PBE predicts that Yb4S3O (Pm-3m) (remark: doubtful) has a Hill-averaged shear modulus G_H of 55.25 GPa, a VRH Young's modulus of 130.6 GPa, a ν_VRH of 0.181, a polycrystalline longitudinal sound velocity of 4.123 km s⁻¹, a v_t (polycrystal) of 2.572 km s⁻¹ and a θ_D^el of 310.9 K. MACE-MPA-0 (machine-learned potential) gives ReMo3Sb2S4 (Pm) a Hill-averaged shear modulus G_H of 50.65 GPa, a VRH Young's modulus of 125.4 GPa, a maximum phonon frequency at Γ (simulation cell) of 392.9 cm^-1, an alloy formation enthalpy from the P21/m parent compounds Mo2SbS2 and Re2SbS2 of -5.581 meV atom⁻¹, a ν_VRH of 0.238 and a polycrystalline longitudinal sound velocity of 4.466 km s⁻¹. PET-OMAD-S (machine-learned potential) predicts that ordered Sn0.5Si0.5Ge2N4 (C2/m) has a Hill-averaged shear modulus G_H of 165.5 GPa, a VRH Young's modulus of 398.2 GPa, a maximum phonon frequency at Γ (simulation cell) of 821.4 cm^-1 and an alloy formation enthalpy from the Imma parent compounds SnGe2N4 and SiGe2N4 of 32.40 meV atom⁻¹. MACE-MPA-0 (machine-learned potential) gives Y2Sc3N5 (Immm) a Hill-averaged shear modulus G_H of 142.0 GPa and a VRH Young's modulus of 340.1 GPa. PET-OMat-S (machine-learned potential) gives AgCrSeTe (R3m) a Hill-averaged shear modulus G_H of 18.81 GPa, a VRH Young's modulus of 50.63 GPa, an elastic stiffness constant C11 of 77.02 GPa, an elastic stiffness constant C12 of 32.61 GPa, an elastic stiffness constant C13 of 42.48 GPa and an elastic stiffness constant C33 of 116.1 GPa. PET-OMAD-S (machine-learned potential) gives NbMo2 (Fmmm) a Hill-averaged shear modulus G_H of 75.46 GPa, a VRH Young's modulus of 203.3 GPa, a ν_VRH of 0.347, a polycrystalline longitudinal sound velocity of 5.718 km s⁻¹, a v_t (polycrystal) of 2.766 km s⁻¹ and a θ_D^el of 367.4 K. PBE predicts that Si2GeN4 (P21/m) has a Hill-averaged shear modulus G_H of 103.3 GPa, a VRH Young's modulus of 266.9 GPa and an alloy formation enthalpy from the P63/m parent compounds Ge3N4 and Si3N4 of 8.689 meV atom⁻¹. PBE gives ordered ScTa0.5Nb0.5N2 (P-6m2) (remark: doubtful) a Hill-averaged shear modulus G_H of 191.9 GPa, a VRH Young's modulus of 464.7 GPa, an elastic stiffness constant C11 of 529.6 GPa, an elastic stiffness constant C12 of 147.5 GPa, an elastic stiffness constant C13 of 127.8 GPa and an elastic stiffness constant C33 of 542.9 GPa. PBE gives WMoSi4 (P2) a Hill-averaged shear modulus G_H of 149.3 GPa, a VRH Young's modulus of 363.4 GPa and a ν_VRH of 0.217. In the lab, C (Fd-3m) shows a shear modulus of 535 GPa (diamond), a Young's modulus of 1140 GPa (diamond), a C11 of 1100 GPa (diamond, single crystal, accuracy about 10 per cent, diffuse X-ray scattering), a C12 of 125.2 GPa (cubic, 298 K), a C44 of 578 GPa (diamond, single crystal, 298 K, adiabatic) and a Poisson's ratio of 0.07 (diamond, indenter). r2SCAN gives cubic diamond (C) a Hill-averaged shear modulus G_H of 548.8 GPa, a VRH Young's modulus of 1171 GPa, an elastic stiffness constant C11 of 1112 GPa, an elastic stiffness constant C12 of 120.3 GPa, an elastic stiffness constant C44 of 587.1 GPa and a ν_VRH of 0.067. AM05 gives Ca3Ag3AsP2 (P-62m) a Hill-averaged shear modulus G_H of 45.99 GPa, a VRH Young's modulus of 114.3 GPa, an elastic stiffness constant C11 of 129.3 GPa, an elastic stiffness constant C12 of 38.80 GPa, an elastic stiffness constant C13 of 49.05 GPa and an elastic stiffness constant C33 of 133.4 GPa. SevenNet-l3i5 (machine-learned potential) gives YSc2AlN4 (P2/m) a Hill-averaged shear modulus G_H of 101.0 GPa, a VRH Young's modulus of 258.8 GPa, a maximum phonon frequency at Γ (simulation cell) of 683.5 cm^-1, a ν_VRH of 0.281, a polycrystalline longitudinal sound velocity of 8.497 km s⁻¹ and a v_t (polycrystal) of 4.688 km s⁻¹. PET-MAD-S 1.6 (machine-learned potential) gives ordered GaP0.4Sb0.6 (Imm2) a Hill-averaged shear modulus G_H of 36.90 GPa, a VRH Young's modulus of 91.39 GPa, a maximum phonon frequency at Γ (simulation cell) of 354.1 cm^-1, a ν_VRH of 0.238, a calculated Vickers hardness (empirical relation) of 5.572 GPa and a polycrystalline longitudinal sound velocity of 4.572 km s⁻¹. SevenNet-0 (machine-learned potential) gives Ir2PtPd2Ni3Si4 (Pm) a Hill-averaged shear modulus G_H of 29.17 GPa, a VRH Young's modulus of 83.14 GPa, a maximum phonon frequency at Γ (simulation cell) of 408.6 cm^-1 and an alloy formation enthalpy from the Pm parent compounds Pt3Pd2Ni3Si4 and Ir3Pd2Ni3Si4 of -1.562 meV atom⁻¹. PET-MAD-S 1.6 (machine-learned potential) predicts that Ta2Ga3 (P4/m) has a Hill-averaged shear modulus G_H of 44.23 GPa, a VRH Young's modulus of 119.7 GPa, an elastic stiffness constant C11 of 195.1 GPa, an elastic stiffness constant C12 of 105.7 GPa, an elastic stiffness constant C13 of 112.3 GPa and an elastic stiffness constant C33 of 173.7 GPa. PBE+D3(BJ) gives ordered InAs0.5P0.5 (P-4m2) a Hill-averaged shear modulus G_H of 28.00 GPa, a ν_VRH of 0.296, a polycrystalline longitudinal sound velocity of 4.329 km s⁻¹, a v_t (polycrystal) of 2.330 km s⁻¹ and a θ_D^el of 258.1 K. PET-MAD-S 1.6 (machine-learned potential) predicts that Ba2YScSe5 (Cmc2_1) has a Hill-averaged shear modulus G_H of 23.08 GPa, a VRH Young's modulus of 58.38 GPa, a maximum phonon frequency at Γ (simulation cell) of 322.8 cm^-1, a ν_VRH of 0.265, a polycrystalline longitudinal sound velocity of 3.812 km s⁻¹ and a v_t (polycrystal) of 2.156 km s⁻¹. PBE gives alpha′-Ga2S3 (Cc) a Hill-averaged shear modulus G_H of 22.42 GPa, a VRH Young's modulus of 53.98 GPa, a polycrystalline longitudinal sound velocity of 4.196 km s⁻¹, a v_t (polycrystal) of 2.559 km s⁻¹ and a θ_D^el of 296.5 K. In experiments on AlN (P63mc), the shear modulus is 137 GPa (ceramic, 298 K, hot-pressed) and the Young's modulus is 308 GPa (298 K). rev-vdW-DF2 predicts that AlN (P-6m2) has a Hill-averaged shear modulus G_H of 49.61 GPa, a VRH Young's modulus of 128.5 GPa, an elastic stiffness constant C11 of 404.6 GPa, an elastic stiffness constant C12 of 278.3 GPa, an elastic stiffness constant C13 of 32.30 GPa and an elastic stiffness constant C33 of 38.63 GPa. SevenNet-0+D3(BJ) (machine-learned potential) gives ZrTiCl8 (P2) a Hill-averaged shear modulus G_H of 6.89 GPa, a VRH Young's modulus of 17.58 GPa, a maximum phonon frequency at Γ (simulation cell) of 387.2 cm^-1 and an alloy formation enthalpy from the P2/c parent compounds TiCl4 and ZrCl4 of 0.998 meV atom⁻¹. rVV10 gives ThS3 (P2_1/m) a Hill-averaged shear modulus G_H of 17.51 GPa, a VRH Young's modulus of 45.30 GPa, a maximum phonon frequency at Γ (simulation cell) of 472.7 cm^-1 and a ν_VRH of 0.293. PET-OMat-S (machine-learned potential) predicts that ordered In0.5Ga0.5P0.75As0.25 (Amm2) has a Hill-averaged shear modulus G_H of 35.13 GPa, a VRH Young's modulus of 88.48 GPa, a ν_VRH of 0.260, a calculated Vickers hardness (empirical relation) of 5.304 GPa, a polycrystalline longitudinal sound velocity of 4.856 km s⁻¹ and a v_t (polycrystal) of 2.767 km s⁻¹. SevenNet-l3i5 (machine-learned potential) gives MgInGaO4 (Imma) a Hill-averaged shear modulus G_H of 61.54 GPa, a VRH Young's modulus of 161.4 GPa, a maximum phonon frequency at Γ (simulation cell) of 605.5 cm^-1, an alloy formation enthalpy from the Fd-3m parent compounds MgGa2O4 and MgIn2O4 of 32.00 meV atom⁻¹, a ν_VRH of 0.312 and a polycrystalline longitudinal sound velocity of 6.467 km s⁻¹. MACE-MPA-0 (machine-learned potential) predicts that CrMnB8 (C2/m) has a Hill-averaged shear modulus G_H of 207.4 GPa, a VRH Young's modulus of 504.8 GPa, a ν_VRH of 0.217, a polycrystalline longitudinal sound velocity of 11.53 km s⁻¹, a v_t (polycrystal) of 6.931 km s⁻¹ and a θ_D^el of 1169 K. In experiments on GaAs (F-43m), the shear modulus is 48.7 GPa and the Young's modulus is 119 GPa (single crystal). PET-OMAD-S (machine-learned potential) predicts that NaCl-type GaAs has a Hill-averaged shear modulus G_H of 24.22 GPa, a VRH Young's modulus of 65.69 GPa, an elastic stiffness constant C11 of 166.8 GPa, an elastic stiffness constant C12 of 30.67 GPa and an elastic stiffness constant C44 of 10.02 GPa. PBEsol gives ordered LiTa0.5Nb0.5O3 (R3) a Hill-averaged shear modulus G_H of 76.85 GPa, a VRH Young's modulus of 190.3 GPa, an elastic stiffness constant C11 of 213.8 GPa, an elastic stiffness constant C12 of 56.67 GPa, an elastic stiffness constant C13 of 75.59 GPa and an elastic stiffness constant C33 of 252.4 GPa. SevenNet-l3i5 (machine-learned potential) predicts that TaMoC2 (P-6m2) has a Hill-averaged shear modulus G_H of 154.0 GPa, a VRH Young's modulus of 390.4 GPa, an elastic stiffness constant C11 of 471.4 GPa, an elastic stiffness constant C12 of 190.9 GPa, an elastic stiffness constant C13 of 140.8 GPa and an elastic stiffness constant C33 of 643.8 GPa. MACE-MPA-0 (machine-learned potential) gives ZnAl2Se2Te2 (C2) a Hill-averaged shear modulus G_H of 20.80 GPa and a VRH Young's modulus of 52.70 GPa. Stillinger-Weber (force field) gives Cd10SeSTe8 (Pm) a Hill-averaged shear modulus G_H of 21.97 GPa, a VRH Young's modulus of 56.73 GPa, a maximum phonon frequency at Γ (simulation cell) of 327.8 cm^-1, an alloy formation enthalpy from the R3m parent compounds Cd5STe4 and Cd5SeTe4 of -0.403 meV atom⁻¹, a ν_VRH of 0.291 and a polycrystalline longitudinal sound velocity of 3.587 km s⁻¹. PET-OMat-S+D3(BJ) (machine-learned potential) gives ordered SnS0.5Se1.5 (Pc) a Hill-averaged shear modulus G_H of 19.26 GPa, a VRH Young's modulus of 49.37 GPa and a ν_VRH of 0.281. PET-OMat-S (machine-learned potential) predicts that VMn2AlO6 (R3) (remark: not the ground state) has a Hill-averaged shear modulus G_H of 72.78 GPa, a VRH Young's modulus of 189.3 GPa, an elastic stiffness constant C11 of 305.3 GPa, an elastic stiffness constant C12 of 143.9 GPa, an elastic stiffness constant C13 of 90.48 GPa and an elastic stiffness constant C33 of 208.3 GPa. MACE-MPA-0 (machine-learned potential) gives YLuScAlO6 (R3) a Hill-averaged shear modulus G_H of 77.56 GPa, a VRH Young's modulus of 200.5 GPa, an elastic stiffness constant C11 of 300.1 GPa, an elastic stiffness constant C12 of 138.8 GPa, an elastic stiffness constant C13 of 99.40 GPa and an elastic stiffness constant C33 of 209.3 GPa.